Calculated properties

When an As(Ir) center (site 1 of 2) in intermetallic TaIr (Pmma, orthorhombic) (1-in-12 replacement) is calculated with DFT (PBEsol), the substitution energy is 1.33 eV. We ran DD-PBE0 on thallium(I) orthoborate (P63/m, hexagonal) and found that its computed widest gap near the Fermi level is 2.288 eV and its computed gap between filled and empty levels is 2.288 eV. We ran DD-RSH-CAM on a v(Te)^{0} center in MoSeTe (P63mc, hexagonal) (24 atoms/cell) and found that its computed widest gap near the Fermi level is 0.615 eV and its computed gap between filled and empty levels is 0.615 eV. When InAl2BN4 (P-42m, tetragonal) is calculated with r2SCANh, the computed widest gap near the Fermi level is 3.213 eV and the computed gap between filled and empty levels is 3.213 eV. When the (10-11) surface of IrPt (R-3m) (4.7 Å film) is calculated with DFT (PBEsol), the surface energy is 2.43 J/m². When the strontium tin sulfide SrSnS2 (P21/m, monoclinic) is calculated with PBEsol+D3(BJ), the computed smallest direct gap is 0.627 eV. When Se substituting for S in MgSO4 (I-4) (1 in 4) is calculated with DFT (PBEsol), the computed widest gap near the Fermi level is 4.521 eV and the computed gap between filled and empty levels is 4.521 eV. We ran r2SCAN+rVV10 on LaYAu4 (P4/mmm) and found that its density of states within about 0.2 eV of the Fermi level is 0.440 states/eV per atom. We ran r2SCAN meta-GGA on a (100) slab of intermetallic Pd8AuIn2 (C2/m, monoclinic) (13.4 Å thin film) and found that its surface energy is 1.47 J/m². When a (0001) slab of intermetallic Ti3Pd4In2 (P-3m1, trigonal) (8.5 Å thin film) is calculated with PBEsol+SOC (remark: doubtful), the largest spin moment on one atom is 0.000 μB. We ran DFT (PBEsol) on Ta2NbW3 (Cmmm) and found that its lowest optical phonon at the zone centre (negative if imaginary) is 117.7 cm⁻¹. We ran r2SCAN meta-GGA on intermetallic Gd3Pd3Cd2Sn (Amm2, orthorhombic) and found that its net magnetic moment is 2.49 μB per atom. When a (10-10) slab of intermetallic La3In2Ga (P-3m1, trigonal) (4.7 Å thin film) is calculated with HSE06 hybrid DFT, the work function is 3.01 eV. We ran DFT (PBEsol) on InSc3O6 (Cm) and found that its volume is 12.3 Å³ per atom. We ran DFT (PBEsol) on a Sb(Cd) center in sodium cadmium germanide Na6CdGe2 (C2/m, monoclinic) (1-in-4 replacement) and found that its substitution energy is 0.06 eV. When intermetallic Zr2Zn3 (Cmcm, orthorhombic) is calculated with MACE-MPA-0 (machine-learned potential), the volume is 17.9 Å³ per atom.